The reaction Ru(EtCp)2 → C14H17Ru* + H* (by C-H scission; Ru(EtCp)2 = bis(ethylcyclopentadienyl)ruthenium) at a full inhibitor layer of aniline (bound by aniline → C6H6N* + ½ H2; 3.3 per nm²), less one molecule per cell, on bare Ru(10-10) (0.92 nm² cell, gas at 10 Pa) was studied in transition-state theory on rev-vdW-DF2//r2SCAN+rVV10 (remark: not checked against measurements; crowded by its periodic images; its electronic state is in doubt; r2SCAN+rVV10's magnetism here may be an artefact; with estimated vibrations), where its Arrhenius activation energy for reaction from the adsorbed state (250 °C) equals 0.17 eV and its log10 of the rate constant from the adsorbed state in s⁻¹ at 250 °C equals 12.0.